Computed values

With WC, we obtain for the (0 1 0) face of Ga<sub>3</sub>AlBAs<sub>5</sub> [Cm] (film thickness 3.9 Å) an ionization energy of 5.38 eV.
With r2SCAN, we obtain for the (1 1 0) face of AgBi<sub>3</sub>O<sub>4</sub>Br<sub>2</sub> [Amm2] (film thickness 3.9 Å) an ionization energy of 6.28 eV.
With PBEsol, we obtain for the (0 1 0) face of BiNbO<sub>4</sub> [C2/c] (film thickness 5.6 Å) an ionization energy of 7.52 eV.
Calculations on the (010) surface of Al3BNP3 [Cm] (8.7 Å film) with r2SCAN+D4 yield an ionization energy of 5.36 eV.